compound  symmetry  case  theory  remark  formation energy [eV]
Cl2 Ge1 Y2  -  neutral vacant yttrium site in a sheet, supercell size: 45 atoms, reference: pure elements  r2SCAN  -  4.89
ordered Sn0.125Ge0.125Si0.75  Pmm2  neutral vacant germanium site, supercell size: 32 atoms, reference: pure elements  LDA  doubtful: it includes the strain energy of another functional's geometry  3.49
SrNiGe2  R-3m  neutral Ge-on-Ni antisite, 32-atom cell, from the pure elements  PET-OMat-S (machine-learned potential)  -  1.12
Al1 Sc2 Y1  P4/mmm  neutral scandium on the aluminum site, supercell size: 32 atoms, reference: pure elements  r²SCAN+SOC  doubtful: it includes the strain energy of another functional's geometry  1.64
Ga1 Hf1 Rh6  P4/mmm  neutral rhodium on the hafnium site, supercell size: 32 atoms, reference: pure elements  HSE06  doubtful: it includes the strain energy of another functional's geometry  4.01
Al2 Cu1 Ir2 Ni1 Zr2  P-4m2  neutral iridium on the aluminum site, supercell size: 32 atoms, reference: pure elements  PBEsol  -  1.39
Hf1 I6 Na2  -  neutral vacant sodium site in a sheet, supercell size: 36 atoms, reference: pure elements  PBEsol  -  3.45
BaLaO  P4/nmm  neutral La-on-Ba antisite, 24-atom cell, from the pure elements  PBEsol  doubtful: it relaxed to a cell whose proportions differ from the given one's by over 8%  0.75
Ag5Al  P4/mmm  neutral Ag-on-Al antisite, 24-atom cell, Ag-rich  SG4  -  -0.07
Sc4SbTe3  Cmmm  neutral Sb vacancy, 32-atom cell, from the pure elements  PBEsol  -  2.84
Al2 Cu1 Mo1  P4/mmm  neutral vacant molybdenum site, supercell size: 32 atoms, reference: pure elements  PET-OMat-S (machine-learned potential)  -  0.45
Ag1 In1 O8 Se2  C2/m  neutral interstitial selenium, supercell size: 36 atoms, reference: pure elements  PBEsol  -  0.79
Al1 Fe1 Mn2  F-43m  neutral vacant aluminum site, supercell size: 32 atoms, reference: pure elements  MACE-MPA-0 (machine-learned potential)  -  2.07
In1 Mg1 Rh1 Zr1  F-43m  neutral vacant zirconium site, supercell size: 32 atoms, reference: pure elements  r2SCAN  -  0.30
Al1 C3 Hf2 Ta1  R3m  neutral carbon on the aluminum site, supercell size: 28 atoms, reference: pure elements  PET-OMat-S (machine-learned potential)  -  3.29
SnGe7  P-4m2  neutral Sn-on-Ge antisite (site 1 of 4), 32-atom cell, Sn-rich  r2SCAN  -  0.21
Au1 Cu14 Zn1  Amm2  neutral vacant copper site (site 1 of 7), supercell size: 48 atoms, reference: pure elements  HSE06  doubtful: it includes the strain energy of another functional's geometry  1.04
ordered Ga1.5Al0.5NP  P1  neutral vacant phosphorus site (site 4 of 4), supercell size: 32 atoms, reference: pure elements  r²SCAN+D4  -  2.66
HfNbCN  P3m1  neutral C vacancy (next to 6 Nb), 32-atom cell, from the pure elements  HSE06  doubtful: it includes the strain energy of another functional's geometry  1.08
Ca2TeO5  C2/c  neutral Te-on-Ca antisite, 32-atom cell, from the pure elements  PBEsol  -  6.19
ordered In1.5Al1.5N2P  P1  neutral vacant aluminum site (site 2 of 3), supercell size: 24 atoms, reference: pure elements  LAK  doubtful: it includes the strain energy of another functional's geometry  3.21
TeBr4  P-1  neutral Te interstitial, 30-atom cell, Br-rich  rVV10  -  4.29
MgYSc2O  P4/mmm  neutral Mg-on-Y antisite, 30-atom cell, from the pure elements  SevenNet-l3i5 (machine-learned potential)  -  0.67
As5 P1 Y6  C2/m  neutral vacant arsenic site (site 3 of 3), supercell size: 36 atoms, reference: pure elements  r2SCAN  -  3.71